tetragonal KSrCl$_3$ in P4/mbm was studied in HSE06@PBE, where its theoretical energy gap equals 6.04 eV.
orthorhombic YSc$_2$AlN$_4$ in Pmm2 was studied in HSEsol, where its theoretical energy gap equals 1.32 eV.
The (010) facet of monoclinic SrSnO$_2$ in P2$_1$/m (6.6 Å thick film) was studied in GLLB-SC, where its theoretical energy gap equals 4.18 eV.
The (10-10) surface of lonsdaleite (C) in P63/mmc (8.7 Å film, hydrogen-capped) was studied in non-SCC DFTB+LJ (tight binding), where its theoretical energy gap equals 7.93 eV. When bulk C (diamond, Fd-3m) is measured, the band gap is 5.45 eV (298 K).